Simulation summary

According to r2SCAN on HSE06 geometries, Si-site Cr (Cr_Si) in alpha-quartz SiO2 (P3_221, no. 154) (charge -2, spin 2, about C2 symmetry, nucleus: Cr with 4 O at 1.97 to 1.98 Å, part of the defect and with the most spin) (remark: not checked against measurements) has a nuclear quadrupole coupling e²qQ/h of ⁵³Cr of 7.02 MHz. According to r2SCAN-D4//ωB97X-D3(BJ), the dissociative attachment of a free electron to ReOF4 (gas phase, products ReF4⁻ and O) (remark: not checked against measurements; a ground state's spin is unsure) has a 0 K thermochemical threshold energy of 3.76 eV. At the r2SCAN+rVV10 level, an Al atom (in C4H10AlO; bonded to O and C, and to 2 O of the surface) of reacted AlMe2(OiPr) (split into C4H10AlO (on Mo and O) and CH3 (on Mo)) on Mo(110), with half a layer of O in threefold hollows (2×1) (coverage 0.89 per nm²) (remark: other products may be lower) shows a d(Al–O) of 1.79 angstrom, a d(Al–C) of 1.93 angstrom, a shortest Al(adsorbate)–O(surface) bond length of 1.81 angstrom, a max. Al-O bond length (adsorbate-substrate) of 1.82 angstrom and a height above the topmost non-hydrogen atom of the adsorbate-free surface of 1.4 angstrom. At the RPBE//r2SCAN+rVV10 level, the reaction Hf* + 4 F* + CH3OH(g) → Hf vacancy + HfF3(OCH3)(g) + HF(g) at a top Hf atom (originally bonded to 6 F) on glassy HfF4 (lateral cell area of 1.39 nm²) (remark: r2SCAN+rVV10 missed its lab check on which materials etch; one site of one small amorphous model) shows an overall reaction energy, normalised to the number of atoms removed of 1.13 eV. According to RPBE, a lone Fe ad-atom on Ag(111) (remark: the same calculation in r2SCAN+rVV10 missed its lab check on barriers) has a hopping barrier along the easiest diffusion direction of 0.072 eV. At the r2SCAN+rVV10 level, a C atom (in C9H24HfN3; bonded to 3 H and C; one of 3 alike) of the adsorbed product of the step N-H* + Hf(NEtMe)4 → N-Hf(NEtMe)3* + HNEtMe on NH2/NH-terminated β-Si3N4(0001) with 6.0 NH2 nm⁻² and 6.0 NH nm⁻² (surface coverage 0.67 nm⁻²) (remark: the product may have lower forms) shows a d(C–H) of 1.09 angstrom, a d(C–C) of 1.53 angstrom and a height above the topmost non-hydrogen atom of the adsorbate-free surface of 3.2 angstrom. At the r2SCAN level, an O atom (bonded to 3 Ga; 1.81 Å from the defect) at interstitial H (charge +1; as a hydroxyl; nearest metals Ga at 2.4 Å, Zn at 2.5 Å, Ga at 2.7 Å, Ga at 2.8 Å and Zn at 2.8 Å) in amorphous gallium-zinc oxide (2:1 Ga:Zn) (remark: not checked against measurements; a learned potential made the glass; without the cell's charged background, about 0.2 eV higher per unit of positive charge; with the core hole its sign may differ) shows an initial-state O 1s binding energy relative to the average for oxygen in the defect-free film of 0.64 eV and an initial-state O 1s core-level shift (CLS) from the same atom's binding energy in the pristine structure of 0.54 eV. According to ωB97M-V//ωB97X-D3(BJ), the gas-phase dissociation MoO(Me-amd)⁻ → MoO + Me-amd⁻ (Me-amd: N,N'-dimethylacetamidinato) (remark: not checked against measurements; a ground state's spin is unsure) has a 0 K dissociation energy of 3.25 eV.